First-principles data

We ran rev-vdW-DF2 + harmonic transition-state theory on outward diffusion of O at the Ru(10-11) surface (the most weakly bound atom of an adsorbed layer of 10.6 O atoms/nm² (7 per cell), with the others left on the surface, from its most stable site up to 2.15 Å deep to that on the surface) (remark: not checked against measurements; a host atom moved far off its site) and found that its log₁₀ rate constant (s⁻¹) at 200 °C is 9.4, its log₁₀ rate constant (s⁻¹) at 300 °C is 10.0 and its log₁₀ rate constant (s⁻¹) at 400 °C is 10.5.

When the reaction Sn-O + NH3 → Sn-NH2 + H-O of one molecule with one Sn-O bond in amorphous ZnSnO3 network (for one 1.96 Å Sn–O bond chosen for a low-energy transition state, attacked Sn bonded to 5 O, leaving O bonded to 1 Sn and 2 Zn at 110° and 112° to that bond) is calculated with transition-state theory on r2SCAN+rVV10 (remark: not checked against measurements; a learned potential made the glass; other bonds change too; may be several orders of magnitude too high; the search is unsure in glasses with a metal; rough, as the saddle's unstable mode wasn't resolved; the attacked bond doesn't fully break; a higher saddle may lie on the way; no tunnelling or back reaction), the log10 of the rate constant in s⁻¹ from the pre-reaction complex at 25 °C is 5.1.